Calculated properties

Pt₂WS₄Se₂ (P3m1) | LDA (VWN) | average DOS within approximately ±0.2 eV of the Fermi level: 0.132 states/eV per atom
TlPt₆Cr (P4/mmm) | SevenNet-l3i5 (machine-learned potential) | K0: 220 GPa
PbS2 (Pnma) | LDA (remark: doubtful: it includes the strain energy of another functional's geometry) | enthalpy of formation: -0.32 eV/atom
Cd₆OTe₅ (P3m1) | HSE06 | theoretical density: 5.727 g/cm^3 | average nearest-neighbor distance: 2.677 Å | a: 4.521 Å | c lattice constant: 21.76 Å | mean distance d_avg of the 4 nearest atoms from the O site: 2.504 Å
Os2PO5 (I41/amd) | PBEsol (remark: doubtful) | power reflection coefficient at 589 nm: 28.80 % | index of refraction n for 589 nm light: 2.718
Pt₂Nb₂S₇Te (Pm) | HSEsol | theoretical direct band gap: 0.845 eV
ScTa3O9 (Pnma) | r2SCAN | theoretical direct band gap: 3.177 eV
Sn₂Mg₂P₃As (C2) | PET-MAD-S 1.6 (machine-learned potential) | lowest optical-branch frequency at the BZ center (negative for an imaginary mode): 81.56 cm-1
Hf3ZrO8 (P-4m2), -1% biaxial strain in the (110) plane | MACE-MPA-0 (machine-learned potential) | volume: 11.2 A^3/atom
hexagonal Laves phase Os₂Y, +2.4% isotropic strain within the (0001) plane | r2SCAN | strain perpendicular to the (0001) plane: -3.316 %
BiCoHf₃ (P2₁/m) | r2SCAN | enthalpy of formation: -0.24 eV/atom
Pd₇V₃ (C2/m), non-spin-polarized | r2SCAN | average DOS within approximately ±0.4 eV of the Fermi level: 1.057 states/eV per atom | relative energy vs. FM start: 181.8 meV per V atom